[harmonic transition-state theory on rev-vdW-DF2] reaction Ni(Me-amd)2* + O* → Ni(Me-amd)* + CH3NC(CH3)(O)NCH3* on Ni(111), Me-amd: N,N'-dimethylacetamidinate (remark: this method missed its lab check on barriers; only an estimate, as no saddle converged): log10 of the forward rate constant in s⁻¹ at 200 °C, per site at unit coverages = -15.0, log10 of the forward rate constant in s⁻¹ at 300 °C, per site at unit coverages = -10.0, log10 of the forward rate constant in s⁻¹ at 400 °C, per site at unit coverages = -6.5, log10 of the reverse reaction rate per site in s⁻¹ at unit coverages and 300 °C = 2.0
[HSE06] hafnium zirconate (#7), nearest-neighbor La_Zr–Ti_Hf pair, polar orthorhombic phase, Hf and Zr in alternate (001) planes, charge -2, spin 1/2, about C1 symmetry, nucleus: Ti with 7 O at 1.92 to 2.48 Å, part of the defect and with the most spin (remark: transition-metal guests' couplings missed their lab check; much of the isotropic part may be the PAW potential's error; the orbital term is left out, and may be large): smallest-magnitude principal value of the ⁴⁷Ti hyperfine tensor = 18.8 MHz, ⁴⁷Ti principal hyperfine coupling constant (intermediate in magnitude) = 41.9 MHz, principal titanium-47 hyperfine parameter of greatest magnitude = 80.1 MHz, core-polarization contribution to the ⁴⁷Ti isotropic hyperfine coupling = 61.0 MHz
[r2SCAN] S diffusion along the coincidence interface of Cu(001) with TiN(001), matched at 13:9 surface cells, rotated by 33.7°, TiN strained by 1.5% and 1.5% (remark: this method missed its lab check; an idealized interface): energy change on segregation from the lowest-energy site in bulk Cu (negative if energetically favourable) = -1.50 eV
[rev-vdW-DF2] Ir(acac)3* → Ir(acac)2* + acac* on Al-precovered Ir(111) (11.2 Al/nm²), 1.61 nm² cell, acac: acetylacetonate (remark: this method missed its lab check on clean surfaces' barriers; the surface itself rearranges; the layer rearranges into a higher form than its reference, and a lower one may exist; the search may have missed a lower arrangement of the layer; the clean surface was searched harder than the layer; DFT didn't follow the whole path; the clean surface's value is doubtful; it binds differently on the clean surface): change in transition-state energy from the clean surface, with both energies relative to the gas = -2.21 eV
[HSE06] β-trisilicon tetranitride, Ag_Si, charge 0, spin 3/2, about Cs symmetry, nucleus: N with 2 Si at 1.71 Å and 1 Ag at 2.05 Å, 3.07 Å from the atom with the most spin: a_iso(¹⁴N) = 15.7 MHz, nitrogen-14 anisotropic hyperfine parameter (A∥ − a)/2 = 6.26 MHz, e²Qq/h (¹⁴N) = 2.68 MHz, quadrupole asymmetry parameter = 0.81, integrated spin magnetization in the atom's Voronoi volume = 0.479 electrons, l = 0 projected spin population in the atom's PAW sphere = 0.022 electrons
[PBEsol on r2SCAN geometries] phosphorus in place of an ruthenium atom in amorphous Ru50Zr50, mean of the per-site values (remark: the same calculation in r2SCAN missed its lab check; a learned potential made the glass; sites were chosen for an easy hop of the host's atom): vacancy-assisted diffusion activation energy measured from the Ru self-diffusion value (difference of migration barriers, less the binding to the vacancy) = -0.36 eV
[RPBE on r2SCAN+rVV10 geometries] capacitor at V = 0 (film: wurtzite Al0.86Sc0.14N (0001), both electrodes: NbN (111) with Nb termination), 8-cation-layer film, minority cations ordered in zigzag chains, NaCl-type NbN electrodes strained to the film's lattice, monodomain, sharp interfaces (remark: not checked against measurements): Ez in the film (+z along the out-of-plane polarization) = 5.4 MV/cm
[harmonic transition-state theory on r2SCAN+rVV10//rev-vdW-DF2] bond cleavage in HCOOH* to yield HCOO* and H* on Rh(211) with an acetylacetonate adlayer of 1.7 ligands nm⁻², 1.78 nm² cell, acac: acetylacetonate (remark: the same calculation in rev-vdW-DF2 missed its lab check on clean surfaces' barriers; the slab's lower magnetic state isn't used): log₁₀ of the forward rate constant kf (s⁻¹) at 200 °C = 11.2, log₁₀ of the forward rate constant kf (s⁻¹) at 300 °C = 11.5, log₁₀ of the forward rate constant kf (s⁻¹) at 400 °C = 11.7, log10 of the reverse reaction rate per site in s⁻¹ at unit coverages and 300 °C = 2.2
[r2SCAN with HSE06 band edges + a polaron self-interaction correction] ferroelectric lithium metaniobate (#161), Er_Li (remark: such peaks were too low in GaN): vertical emission energy for radiative hole capture by the +1 state = 3.74 eV
[DD-PBE0 on HSE06 geometries] aluminium nitride, nearest-neighbor S_N–Ti_Al pair, charge +1, spin 1/2, about Cs symmetry, nucleus: N with 3 Al at 1.88 to 1.91 Å and 1 Ti at 1.91 Å, 1.91 Å from the atom with the most spin: a_iso(¹⁴N) = -2.88 MHz, nitrogen-14 anisotropic hyperfine parameter (A∥ − a)/2 = 0.26 MHz, e²Qq/h (¹⁴N) = -1.22 MHz, integrated spin magnetization in the atom's Voronoi volume = -0.011 electrons
[r2SCAN] amorphous In-Ga-Zn oxide (In:Ga:Zn = 10:1:1), O atom (bonded to 4 In; 3.27 Å from the defect) at an O vacancy (charge +2; the missing O was bonded to 4 In; nearest metals In at 2.1 Å, In at 2.2 Å, In at 2.5 Å, In at 2.7 Å and In at 3.0 Å) (remark: such values missed their lab check; a learned potential made the glass; includes a lasting rearrangement of the glass): ¹⁷O NMR quadrupolar coupling parameter C_Q = 3.64 MHz, η (EFG) = 0.37
[HSE06] N vacancy close to the GaN(0001)/HfO2 interface, 1.5 Å into GaN from interface 1, Ga-polarity (0001) face of GaN touching HfO2, 4 bonds to Ga (remark: one site in one model; the defect moves or rebonds away from this site; includes a wider rearrangement of the stack; not converged with the cell's size; this method missed its lab check): spacing of the (q/q−1) and (q+1/q) charge transition levels, U_eff = ε(q/q−1) − ε(q+1/q), at q = +2 = -0.43 eV
[PBEsol on HSE06 geometries] monoclinic ZrO2 (P21/c), Ga on Zr's site next to Ta on Zr's site, charge -1, spin 1/2, about C1 symmetry, nucleus: O with 1 Ga at 2.07 Å, 2 Zr at 2.17 to 2.42 Å and 1 Ta at 2.22 Å, 2.22 Å from the atom with the most spin: isotropic ¹⁷O hyperfine constant A_iso = -0.33 MHz, ¹⁷O anisotropic hfi parameter (A∥ − a)/2 = -2.81 MHz, e²qQ/h for ¹⁷O = -2.41 MHz, integrated spin magnetization in the atom's Voronoi volume = 0.027 electrons
[r2SCAN] a-In-Ga-O (cation ratio In:Ga = 1:5), O atom (bonded to 3 Ga at 1.84 to 1.92 Å), melt-quench model no. 6, without defects (remark: such values missed their lab check; a learned potential made the glass): ¹⁷O NMR quadrupolar coupling parameter C_Q = 6.34 MHz, η (EFG) = 0.28
[r2SCAN] TiN (Fm-3m), ordered alloy with Nb on 1 of 8 Ti sites, neutral Ti7NbN8 cell of symmetry Fm-3m, in tension along [100], other stresses relaxed: length of the most stretched Ti–N bond at 0% tensile strain = 2.092 Å, length of the most stretched Ti–N bond at 1% tensile strain = 2.115 Å, length of the most stretched Ti–N bond at 2.5% tensile strain = 2.151 Å, length of the most stretched Ti–N bond at 5% tensile strain = 2.212 Å, length of the most stretched Ti–N bond at 7.5% tensile strain = 2.273 Å, length of the most stretched Ti–N bond at 10% tensile strain = 2.336 Å
[HSE06] baddeleyite-type hafnium dioxide, nearest-neighbor Sn_Hf–Ta_Hf pair, total magnetic moment 0 μB for q = +1 and 1 μB for q = 0, metastable configuration at q = 0 (remark: one charge is never the lowest (negative U); from an extrapolated curve; such barriers missed their lab check, and real ones can be far lower): classical electron capture barrier at charge +1 from the configuration coordinate diagram = 0.04 eV
[PBEsol] single Bi adatom on diamond(111):H with every top C atom bearing one H (remark: the same calculation in r2SCAN+rVV10 missed its lab check on metal adatoms): Eb of the adatom relative to the free atom (negative = bound) = -0.097 eV
[r2SCAN+rVV10 with PBEsol's Born charges and ε∞] S-doped anatase TiO2 (1 S replacing O per 16 f.u.), stress-free, space group P1, the ideal anatase cell's axes a ≤ b, single domain at 0 K and fixed strain (remark: this method missed its lab check; functionals give different space groups; the cell is polar, so this may be a frozen ferroelectric's response): lowest principal static dielectric constant = 29.2, intermediate principal static dielectric constant = 48.6, static relative permittivity εr (maximum principal value) = 75.4
[r2SCAN] gallium(III) antimonide, Zn_Ga, lowest-energy configuration for each charge state (remark: not checked against measurements): relaxation volume (charge state -1, electron reservoir at the VBM) = -3.2 Å³, Ω_rel for q = -1 with EF at the conduction-band minimum = -25.8 Å³, linear strain dependence of the formation energy under in-plane biaxial tension on (001), defect charge -1, Fermi level pinned at the valence band edge = 12 meV/%, slope of defect formation energy vs. tensile strain, uniaxial stress along [110], charge -1, Fermi level at the valence band edge = 6 meV/%
[HSE06 ΔSCF on r2SCAN+rVV10 geometries] Si(100)-(2×1), with one H on each dimer atom, surface Si atom (bonded to 3 Si, and to V of the adsorbate; level with the adsorbate-free surface's top heavy atom) beside the adsorbed product of the step Si-H* + VO(OiPr)3 → Si-VO(OiPr)2* + iPrOH, coverage 0.85 per nm² (remark: its lab check passed, but had no case like this; the product may have lower forms): EB(Si 2p3/2) (adsorbate-free surface E_vac = 0, calibrated to one experimental line) = 103.82 eV, ΔBE(Si 2p3/2) vs. the substrate peak = -0.09 eV
[r2SCAN on r2SCAN+rVV10 geometries] amorphous La2Si2O7, one Ar atom, at one cell's bottleneck, centred 1.72 Å from the nearest atom of the undisturbed glass, closest contact Ar to O 2.69 Å (remark: not checked against measurements; a learned potential made the glass; bonds of the glass change; what the saddle joins is unconfirmed; the top is approximate, as no saddle converged): permeation energy barrier ΔE_perm (top of the easiest pathway through the glass, with the free gas as zero) = 3.04 eV, migration barrier from the lowest-energy site to the highest saddle point on the most favorable path through the glass = 2.90 eV
[r2SCAN ΔSCF on r2SCAN+rVV10 geometries] clean hexagonal La2O3(0001), surface O atom (bonded to 4 La; 1.0 Å below the adsorbate-free surface's top heavy atom) beside reacted acetylacetone (enol) (split into C5H7O2 (on La) and H (on O)), at a coverage of 0.83/nm² (remark: its lab check passed, but had no case like this; other products may be lower; a little less sure, as it converged slowly): EB(O 1s) (adsorbate-free surface E_vac = 0, calibrated to one experimental line) = 533.00 eV
[HSE06] near-interfacial Cu_i defect in a SiO2/Si3N4 stack, 0.5 Å into the amorphous SiO2 from interface 2, bonded to 2 N + 2 O at charge +2, bonded to 1 N + 1 O + 2 Si at charge -1 (remark: one site in one model; a metastable level; not converged with the cell's size; this method missed its lab check; includes rebonding): vertical trap level ET − EV(a-Si3N4) for charge -1 → 0 = 1.30 eV, Franck-Condon shift in the final state of the -1 → 0 charge transition = 1.57 eV, ΔQ (0/-1) = 11.3 amu^½ Å
[optB86b-vdW on r2SCAN geometries] iridium(IV) oxide (#136), beryllium impurity atoms dissolved, rich limits from the elemental reference phases or the onset of spontaneous vacancy formation, neglecting secondary compound phases (remark: not checked against measurements): equilibrium activation energy for diffusion by the interstitial mechanism, relative to its most stable site (Ir-rich limit) = 1.78 eV, equilibrium activation energy for diffusion by the interstitial mechanism, relative to its most stable site (O-rich limit) = 4.61 eV